We ran rev-vdW-DF2 on monoclinic Au4H4Se3S (space group Cm, no. 8) (remark: doubtful: it includes the strain energy of another functional's geometry) and found that its ΔEf is 0.01 eV/atom. We ran PBEsol+D3(BJ) on rhombohedral Mg2SrP2O8 (space group R-3, no. 148) and found that its ΔEf is -2.83 eV/atom. When monoclinic sodium magnesium bismuth oxide (Na3Mg2BiO6) (space group C2/m, no. 12) is calculated with hybrid DFT (HSE06), the ΔEf is -1.84 eV/atom. We ran DFT-PBEsol on cubic CaHe2TiF6 (space group Fm-3m, no. 225) and found that its ΔEf is -2.92 eV/atom. When WRuCu2 (space group Amm2) is calculated with hybrid DFT (HSE06), the ΔEf is 0.29 eV/atom. When TaCuGe2 (space group P4/nmm) is calculated with TM (remark: doubtful: the cell isn't fully relaxed), the ΔEf is -0.29 eV/atom. When orthorhombic tantalum tungsten molybdenum phosphide (TaW2MoP4) (space group Amm2, no. 38) is calculated with DFT-PBEsol, the ΔEf is -0.70 eV/atom. When YCoSi (space group P4/nmm) is calculated with DFT (r2SCAN), the ΔEf is -0.73 eV/atom. When rhombohedral scandium zinc gallium selenide (ScZn3GaSe6) (space group R3m, no. 160) is calculated with rVV10, the ΔEf is -0.83 eV/atom. We ran PET-OMat-S (machine-learned potential) on ZnHfN2 (space group I41/amd) and found that its ΔEf is -0.98 eV/atom. We ran optB86b-vdW on Ga2AlP2As (space group P-3m1) and found that its ΔEf is -0.15 eV/atom. We ran DFT (LDA) on monoclinic ordered CdSe0.25Te0.75 (space group Pm, no. 6) (remark: doubtful: it includes the strain energy of another functional's geometry) and found that its ΔEf is -0.37 eV/atom. We ran WC on cubic Li-Ru-Pd-In compound LiRuPdIn (space group F-43m, no. 216) and found that its ΔEf is -0.08 eV/atom. When hexagonal ruthenium nitride (Ru2N) (space group P6_3/mmc, no. 194) is calculated with r²SCAN+rVV10, the ΔEf is 0.33 eV/atom. When cubic niobium arsenide (Nb3As) (space group Pm-3n, no. 223) is calculated with MACE-MPA-0 (machine-learned potential), the ΔEf is -0.35 eV/atom. We ran DFT (r2SCAN) on orthorhombic lanthanum lutetium cobalt silicide (LaLuCo2Si2) (space group Imma, no. 74) and found that its ΔEf is -0.66 eV/atom.